First-principles data

When titanium(IV) oxide-II [Pbcn, orthorhombic] (uniaxial [001] strain of +1%) is calculated with Buckingham (force field), the strain-induced change in total energy is 0.854 meV atom⁻¹ and the tension-positive uniaxial stress is 2.735 GPa.
When O6 Si2 Sn1 [C2/c, monoclinic] ((100) in-plane biaxial strain of +1%, no out-of-plane cell relaxation) is calculated with SevenNet-0 (machine-learned potential), the strain-induced change in total energy is 1.909 meV atom⁻¹ and the mean in-plane stress (negative in compression) is 2.397 GPa.
When δ3-molybdenum mononitride (shear strain of +6.75% between the [0001] and [1-100] directions) is calculated with PET-OMAD-S (machine-learned potential), the strain-induced change in total energy is 36.47 meV atom⁻¹ and the shear component of the stress tensor is 18.25 GPa.
When Bi4 P2 Se1 Te5 [P3m1, trigonal] ((10-10) in-plane biaxial strain of -1%) is calculated with DFT-PBEsol, the strain-induced change in total energy is 1.513 meV atom⁻¹ and the mean in-plane stress (negative in compression) is -0.838 GPa.
When Al3 As2 Ga3 N3 P1 [P31m, trigonal] ((0001) in-plane biaxial strain of -3.6%) is calculated with PET-OMat-S (machine-learned potential), the strain-induced change in total energy is 22.15 meV atom⁻¹ and the mean in-plane stress (negative in compression) is -6.189 GPa.
We ran SevenNet-0 (machine-learned potential) on Al1 C1 Cr1 Ti1 [P3m1, trigonal] (uniaxial ε_[0001] = +3%, ε⊥ = 0) and found that its strain-induced change in total energy is 8.535 meV atom⁻¹ and its tension-positive uniaxial stress is 7.133 GPa.
We ran SevenNet-0 (machine-learned potential) on Ba2ZrTiO6 [P4/mmm] (-2% biaxial strain in the (001) plane) and found that its strain-induced change in total energy is 11.74 meV atom⁻¹ and its mean in-plane stress (negative in compression) is -6.826 GPa.
When Si2GeO6 [C222] (-2% biaxial strain in the (010) plane) is calculated with rigid-ion Morse (force field), the strain-induced change in total energy is 6.901 meV atom⁻¹ and the mean in-plane stress (negative in compression) is -3.741 GPa.
When ZrMoO5 [Pm] (+0.5% biaxial strain in the (010) plane) is calculated with CHGNet 0.3.0+D3(BJ) (machine-learned potential), the strain-induced change in total energy is 0.591 meV atom⁻¹ and the mean in-plane stress (negative in compression) is 1.308 GPa.
We ran DFT-PBEsol on Cd4ZnSeS4 [Cm] (+1.2% uniaxial strain along [010]) and found that its strain-induced change in total energy is 0.522 meV atom⁻¹ and its tension-positive uniaxial stress is 0.646 GPa.
When Ga1 N3 Sc1 Y1 [P3m1, trigonal] ((0001) in-plane biaxial strain of -3.6%) is calculated with SevenNet-l3i5 (machine-learned potential), the strain-induced change in total energy is 38.53 meV atom⁻¹ and the mean in-plane stress (negative in compression) is -14.69 GPa.
We ran rigid-ion Morse (force field) on rutile tin(IV) oxide [P4_2/mnm, tetragonal] (uniaxial [001] strain of -2%) and found that its strain-induced change in total energy is 5.408 meV atom⁻¹ and its tension-positive uniaxial stress is -7.298 GPa.
We ran SevenNet-0 (machine-learned potential) on N5 Ti2 V1 Zr2 [R-3m, rhombohedral] ((0001) in-plane biaxial strain of +0.8%) and found that its strain-induced change in total energy is 1.205 meV atom⁻¹ and its mean in-plane stress (negative in compression) is 2.257 GPa.
When Ga1 In1 P1 Sb1 [Pm, monoclinic] ((001) in-plane biaxial strain of +0.75%) is calculated with SevenNet-0 (machine-learned potential), the strain-induced change in total energy is 0.683 meV atom⁻¹ and the mean in-plane stress (negative in compression) is 0.518 GPa.
We ran r2SCAN+D3(BJ) on Bi3 Sb1 Te6 [R3m, rhombohedral] ((0001) in-plane biaxial strain of -1%) and found that its strain-induced change in total energy is 1.546 meV atom⁻¹ and its mean in-plane stress (negative in compression) is -0.715 GPa.
When Cu3 Ni2 [C2/m, monoclinic] ((001) in-plane biaxial strain of -1.2%) is calculated with EAM (force field), the strain-induced change in total energy is 2.381 meV atom⁻¹ and the mean in-plane stress (negative in compression) is -2.803 GPa.
When BeBrCl [Ima2] (+2% uniaxial strain along [001], other dimensions held) is calculated with PBE+D3(BJ), the strain-induced change in total energy is 0.234 meV atom⁻¹ and the tension-positive uniaxial stress is 0.237 GPa.
When Hg1 S1 Se1 Zn1 [P3m1, trigonal] ((0001) in-plane biaxial strain of -0.8%) is calculated with PET-MAD-S 1.6 (machine-learned potential), the strain-induced change in total energy is 0.942 meV atom⁻¹ and the mean in-plane stress (negative in compression) is -0.776 GPa.
When TaNbP2 [Imm2] (-1% biaxial strain in the (001) plane) is calculated with DFT-PBE, the strain-induced change in total energy is 3.967 meV atom⁻¹ and the mean in-plane stress (negative in compression) is -3.845 GPa.
When B2 Mg1 O6 Sr2 [C2/m, monoclinic] ((010) in-plane biaxial strain of +1.5%) is calculated with MACE-MPA-0 (machine-learned potential), the strain-induced change in total energy is 3.158 meV atom⁻¹ and the mean in-plane stress (negative in compression) is 2.712 GPa.
We ran DFT-PBE on In1 N2 Sc1 [R-3m, rhombohedral] ((10-10) in-plane biaxial strain of +1%) and found that its strain-induced change in total energy is 2.788 meV atom⁻¹ and its mean in-plane stress (negative in compression) is 3.509 GPa.
When Hf2 O8 Si1 Ti1 [I-4m2, tetragonal] (uniaxial [110] strain of -1.2%) is calculated with optB88-vdW, the strain-induced change in total energy is 0.750 meV atom⁻¹ and the tension-positive uniaxial stress is -1.737 GPa.
We ran DFT-r2SCAN on Hf3 Nb1 O8 [Amm2, orthorhombic] (uniaxial [010] strain of -3%) (remark: doubtful: it includes the strain energy of another functional's geometry) and found that its strain-induced change in total energy is 10.70 meV atom⁻¹.
When CsCl-type ruthenium monosilicide (shear strain of +3.6% between the [001] and [110] directions) is calculated with DFT-PBEsol, the strain-induced change in total energy is 3.256 meV atom⁻¹ and the shear component of the stress tensor is 2.726 GPa.